Relaxed structures from a DFT study of La on Hf's site next to a vacancy of O in HfO2 (P21/c)

They can include metastable forms and reference structures, such as a clean host or a free molecule. Learned potentials proposed many of the starting structures, and made any amorphous part.

A periodic cell (Hf47LaO95, net moment 1 μB), relaxed in r2SCAN:
143
Lattice="-4.2421 10.3633 -5.2226 4.2421 10.3633 5.2226 11.0983 -5.1817 -5.2226" pbc="T T T"
Hf 7.664 7.587 -9.043
O 6.244 6.424 -7.924
O 6.649 3.902 -7.741
O 6.685 9.109 -7.734
O 8.462 1.761 -6.998
O 3.386 6.913 -7.015
Hf 5.071 2.79 -6.754
Hf -0.034 7.975 -6.748
Hf 5.098 8.009 -6.746
Hf 7.296 0.22 -6.308
Hf 7.227 5.334 -6.328
Hf 2.201 5.402 -6.311
Hf 2.191 10.588 -6.309
Hf 7.28 10.63 -6.296
O 9.078 4.449 -6.146
O 3.927 9.513 -6.051
O 9.017 -0.85 -6.048
O 3.941 4.335 -6.04
O -1.19 9.509 -6.047
O 8.996 9.688 -6.001
O 10.829 -3.847 -5.355
O 10.842 1.324 -5.345
O 5.725 1.352 -5.322
O 0.631 6.515 -5.334
O 5.743 6.515 -5.33
O 0.615 11.696 -5.339
O 5.701 11.735 -5.331
O 10.851 11.716 -5.325
O 11.027 6.374 -5.196
O 6.259 3.874 -5.124
O 1.122 9.025 -5.113
O 6.225 9.042 -5.119
O 8.192 6.255 -4.653
O 8.037 0.864 -4.401
O 2.93 6.032 -4.399
O 2.938 11.229 -4.422
O 8.001 11.261 -4.363
O -2.21 11.197 -4.332
Hf 9.803 4.985 -4.15
Hf 9.76 -0.193 -4.15
Hf 4.64 4.966 -4.128
Hf -0.443 10.123 -4.136
Hf 4.65 10.158 -4.134
Hf 9.758 10.183 -4.121
Hf 9.761 15.31 -4.144
Hf 6.864 2.373 -3.694
Hf 11.996 2.371 -3.703
Hf 12.018 7.55 -3.687
Hf 1.762 7.562 -3.695
Hf 6.885 7.574 -3.717
Hf 1.754 12.745 -3.687
Hf 12 12.728 -3.71
Hf 6.841 12.756 -3.692
O -1.723 13.801 -3.581
O 8.566 3.508 -3.461
O -1.604 8.597 -3.45
O 8.623 -1.741 -3.433
O 3.501 3.426 -3.444
O 3.496 8.632 -3.433
O 8.595 8.663 -3.422
O 3.502 13.811 -3.427
O 8.581 13.823 -3.421
O 0.299 11.497 -2.753
O 5.3 1.25 -2.718
O 10.393 1.274 -2.737
O 0.188 6.434 -2.721
O 5.315 6.437 -2.735
O 10.404 6.445 -2.706
O 5.295 11.613 -2.715
O 10.41 11.628 -2.712
O 5.309 16.802 -2.718
O 0.707 14.307 -2.561
O 5.794 -1.261 -2.491
O 0.699 3.931 -2.513
O 5.797 3.928 -2.517
O 10.899 3.945 -2.509
O 0.703 9.052 -2.485
O 5.811 9.101 -2.505
O 10.9 9.106 -2.463
O 5.797 14.301 -2.492
O 7.645 6.857 -1.871
O 2.488 1.746 -1.762
O 7.611 1.74 -1.814
O 12.684 1.791 -1.783
O 2.511 6.916 -1.804
O 12.728 6.913 -1.791
O 2.523 12.088 -1.792
O 7.593 12.106 -1.774
O 2.488 17.246 -1.793
Hf -0.896 2.823 -1.55
Hf 4.223 2.805 -1.52
Hf 9.33 2.829 -1.539
Hf -0.888 7.986 -1.53
Hf 4.249 7.97 -1.528
Hf 9.344 7.991 -1.525
Hf 4.227 13.172 -1.515
La -1.118 12.975 -1.443
Hf 1.329 0.207 -1.079
Hf 1.338 5.41 -1.104
Hf 6.435 5.39 -1.094
Hf 11.546 5.404 -1.083
Hf 1.4 10.546 -1.082
Hf 6.44 10.57 -1.081
Hf 1.286 15.712 -1.09
O 3.075 4.355 -0.862
O 8.158 4.318 -0.812
O 13.277 4.329 -0.809
O 3.095 9.476 -0.807
O 8.163 9.491 -0.806
O 3.045 14.677 -0.813
O 4.87 6.503 -0.112
O 9.985 6.529 -0.101
O 4.889 11.695 -0.108
O 5.364 3.834 0.085
O 0.21 3.863 0.059
O 10.471 3.865 0.107
O 0.225 8.989 0.111
O 5.392 9.008 0.112
O 10.474 9.038 0.13
O 5.369 14.208 0.107
O 0.246 19.397 0.112
O 0.269 14.249 0.207
O 2.056 6.045 0.809
O 12.297 6.05 0.822
O 7.188 6.055 0.792
O 7.172 11.205 0.836
O 2.178 11.253 0.82
O 2.066 16.399 0.821
Hf 3.777 4.931 1.089
Hf 8.897 4.968 1.09
Hf 3.826 10.139 1.102
Hf 8.893 10.134 1.102
Hf 3.792 15.336 1.076
Hf 5.995 7.532 1.535
Hf 11.118 7.562 1.528
Hf 6.005 12.736 1.526
O 2.621 8.636 1.794
O 7.727 8.616 1.805
O 2.636 13.819 1.799
O 4.4 6.438 2.503
O 4.452 11.615 2.512
O 4.937 9.104 2.735
Hf 3.348 7.985 3.697

A periodic cell (Hf47LaO95, charge -1), relaxed in r2SCAN:
143
Lattice="-4.2421 10.3633 -5.2226 4.2421 10.3633 5.2226 11.0983 -5.1817 -5.2226" pbc="T T T"
Hf 7.685 7.531 -8.98
O 6.119 6.42 -7.974
O 6.666 3.926 -7.744
O 6.647 9.145 -7.738
O 8.469 1.756 -7.003
O 3.369 6.928 -7.011
Hf 5.109 8.007 -6.756
Hf 5.097 2.813 -6.741
Hf -0.035 7.975 -6.748
Hf 7.294 5.45 -6.408
Hf 7.301 0.221 -6.306
Hf 2.202 5.41 -6.308
Hf 2.195 10.588 -6.31
Hf 7.281 10.627 -6.298
O 9.087 4.434 -6.129
O -1.188 9.502 -6.052
O 9.014 -0.86 -6.044
O 3.929 4.339 -6.049
O 3.925 9.512 -6.047
O 9.009 9.711 -6.003
O 10.828 -3.863 -5.36
O 5.723 1.327 -5.333
O 10.841 1.329 -5.341
O 0.627 6.517 -5.331
O 5.756 6.516 -5.348
O 0.618 11.697 -5.343
O 5.702 11.733 -5.329
O 10.852 11.722 -5.323
O 11.032 6.369 -5.183
O 6.218 3.834 -5.109
O 1.123 9.023 -5.11
O 6.223 9.048 -5.115
O 8.176 6.21 -4.603
O 8.038 0.866 -4.406
O 2.937 6.035 -4.405
O -2.196 11.193 -4.378
O 2.938 11.228 -4.418
O 7.997 11.256 -4.353
Hf 9.752 15.311 -4.152
Hf 9.769 -0.202 -4.145
Hf 4.665 4.956 -4.147
Hf 9.795 4.976 -4.149
Hf -0.44 10.122 -4.137
Hf 4.652 10.157 -4.135
Hf 9.761 10.189 -4.118
Hf 6.861 2.376 -3.708
Hf 11.994 2.372 -3.702
Hf 1.766 7.554 -3.692
Hf 6.889 7.569 -3.731
Hf 12.022 7.552 -3.68
Hf 1.753 12.745 -3.686
Hf 11.998 12.738 -3.708
Hf 6.85 12.759 -3.684
O -1.716 13.804 -3.573
O 8.57 3.492 -3.455
O 8.598 -1.73 -3.435
O 3.501 3.435 -3.444
O -1.602 8.603 -3.447
O 3.495 8.633 -3.431
O 8.602 8.654 -3.435
O 3.505 13.807 -3.428
O 8.586 13.821 -3.417
O 0.306 11.494 -2.755
O 5.3 1.253 -2.724
O 10.393 1.287 -2.737
O 0.192 6.427 -2.717
O 5.318 6.438 -2.747
O 10.403 6.448 -2.702
O 5.299 11.617 -2.714
O 10.416 11.638 -2.714
O 5.301 16.801 -2.719
O 0.726 14.316 -2.565
O 5.786 -1.257 -2.49
O 0.704 3.924 -2.505
O 5.799 3.93 -2.508
O 10.896 3.946 -2.509
O 0.706 9.05 -2.482
O 5.811 9.105 -2.508
O 10.895 9.109 -2.458
O 5.795 14.304 -2.491
O 7.634 6.871 -1.861
O 2.498 1.741 -1.778
O 7.606 1.742 -1.805
O 12.682 1.796 -1.781
O 2.513 6.911 -1.801
O 12.729 6.913 -1.786
O 2.527 12.089 -1.791
O 7.6 12.116 -1.764
O 2.487 17.245 -1.796
Hf -0.885 2.821 -1.528
Hf 4.226 2.809 -1.524
Hf 9.327 2.823 -1.539
Hf -0.887 7.991 -1.524
Hf 4.251 7.969 -1.532
Hf 9.341 7.989 -1.526
Hf 4.228 13.175 -1.514
La -1.12 12.973 -1.436
Hf 1.329 0.213 -1.086
Hf 1.332 5.399 -1.091
Hf 6.435 5.393 -1.096
Hf 11.539 5.406 -1.087
Hf 1.398 10.547 -1.079
Hf 6.446 10.578 -1.087
Hf 1.284 15.713 -1.086
O 3.074 4.351 -0.857
O 8.16 4.323 -0.816
O 13.266 4.326 -0.823
O 3.098 9.478 -0.809
O 8.163 9.493 -0.813
O 3.045 14.678 -0.81
O 4.872 6.504 -0.116
O 9.969 6.526 -0.104
O 4.893 11.698 -0.11
O 5.365 3.833 0.085
O 0.209 3.865 0.075
O 10.469 3.862 0.108
O 0.24 8.988 0.112
O 5.394 9.008 0.108
O 10.469 9.03 0.129
O 5.366 14.211 0.111
O 0.245 19.394 0.102
O 0.285 14.264 0.227
O 2.058 6.047 0.813
O 7.183 6.048 0.796
O 12.271 6.04 0.815
O 7.172 11.203 0.835
O 2.188 11.26 0.819
O 2.072 16.411 0.82
Hf 3.773 4.921 1.095
Hf 8.897 4.967 1.089
Hf 3.83 10.139 1.099
Hf 8.896 10.135 1.098
Hf 3.789 15.335 1.083
Hf 5.993 7.53 1.532
Hf 11.115 7.561 1.529
Hf 6.01 12.739 1.525
O 2.624 8.639 1.79
O 7.726 8.612 1.797
O 2.64 13.822 1.811
O 4.396 6.44 2.504
O 4.456 11.616 2.508
O 4.938 9.102 2.728
Hf 3.348 7.987 3.695
